DFT results

* Nb2AsP [Imm2], (010) surface, 5.1 Å film: PET-OMat-S (machine-learned potential) surface energy per unit area 2.4 J/m2
* FeB-type titanium monosilicide [Pnma, #62], (100)-oriented surface, 12.9 Å film: DFT-PBEsol surface energy per unit area 2.6 J/m2
* monoclinic yttrium oxide, (100)-oriented surface, 4.5 Å film: PET-OMAD-S (machine-learned potential) surface energy per unit area 1.3 J/m2; vs experimental value: Y2O3 (monoclinic, C2/m): mean surface energy = 2.78 J/m² (surface enthalpy)
* Cu4Al3 [R-3m], (11-20) surface, 5.4 Å film: DFT-PBE (remark: doubtful: it includes the strain energy of another functional's geometry) surface energy per unit area 1.4 J/m2
* Sc2AlN3 [I4/mmm, #139], (001)-oriented surface, 13.1 Å film: RPBE (remark: doubtful: it includes the strain energy of another functional's geometry) surface energy per unit area 0.8 J/m2
* InGa2B2P5 [I-4m2], (100) surface, 5.4 Å film: DFT-PBEsol surface energy per unit area 0.9 J/m2
* ordered Sc0.5In0.5N [Pmmn, #59], (010)-oriented surface, 9.2 Å film: DFT-PBE surface energy per unit area 0.9 J/m2
* InAlO3 [P63/mmc], (10-10) surface, 8.5 Å film: r2SCAN+rVV10 surface energy per unit area 1.3 J/m2
* ordered In0.25Al0.75N [Cm, #8], (010)-oriented surface, 4.8 Å film: PET-OMAD-S (machine-learned potential) surface energy per unit area 2.0 J/m2
* ordered CdS0.5Se0.5 [R3m, #160], (11-20)-oriented surface, 6.4 Å film: DFT-PBE surface energy per unit area 0.3 J/m2
* HfZrTiN3 [Imm2], (010) surface, 6.7 Å film: SevenNet-0 (machine-learned potential) surface energy per unit area 1.4 J/m2
* TiSiO4 (titanium orthosilicate) [Cmmm, #65], (010)-oriented surface, 6.3 Å film: DFT-r2SCAN surface energy per unit area 1.0 J/m2
* Cu3Au-type HfIr3, (111)-oriented surface, 6.8 Å film: PET-MAD-S 1.6 (machine-learned potential) surface energy per unit area 2.8 J/m2
* B31 nickel monosilicide, (100)-oriented surface, 10.2 Å film: DFT-PBEsol surface energy per unit area 2.4 J/m2
* Mg3P2 (magnesium phosphide) [Pn-3m, #224], (111)-oriented surface, 13.8 Å film: PET-OMAD-S+D3(BJ) (machine-learned potential) surface energy per unit area 0.7 J/m2
* HgCd2S2Se [P3m1, #156], (11-20)-oriented surface, 6.3 Å film: PET-OMat-S (machine-learned potential) surface energy per unit area 0.3 J/m2